MnFe3 (space group I4/mmm) by DFT (r2SCAN) => R at λ = 450 nm 59 %, R at λ = 550 nm 64 %, R at λ = 633 nm 66 %, R at λ = 650 nm 67 %
Sr2Ag3Sn (space group Pmc21) by DFT (r2SCAN) => R at λ = 450 nm 55 %, R at λ = 550 nm 60 %, R at λ = 633 nm 57 %, R at λ = 650 nm 57 %
La4PdIn3 (space group P4/mmm, No. 123) by DFT (r2SCAN) => R at λ = 450 nm 53 %, R at λ = 550 nm 60 %, R at λ = 633 nm 58 %, R at λ = 650 nm 57 %
BaPd2SnP (space group P4/nmm, No. 129) by DFT (r2SCAN) => R at λ = 450 nm 20 %, R at λ = 550 nm 58 %, R at λ = 633 nm 62 %, R at λ = 650 nm 62 %
Hf4Ru3Pd (space group Pmmm, No. 47) by DFT (r2SCAN) => R at λ = 450 nm 42 %, R at λ = 550 nm 46 %, R at λ = 633 nm 47 %, R at λ = 650 nm 48 %
Sr3RhTi2O9 (space group P-3m1) by DFT (r2SCAN) => R at λ = 450 nm 28 %, R at λ = 550 nm 19 %, R at λ = 633 nm 20 %, R at λ = 650 nm 20 %
Pd3Au2Sn2 (space group C2/m) by DFT (r2SCAN) => R at λ = 450 nm 55 %, R at λ = 550 nm 54 %, R at λ = 633 nm 60 %, R at λ = 650 nm 62 %
CrCo2Ir (space group Cmcm, No. 63) by DFT (r2SCAN) => R at λ = 450 nm 69 %, R at λ = 550 nm 68 %, R at λ = 633 nm 67 %, R at λ = 650 nm 67 %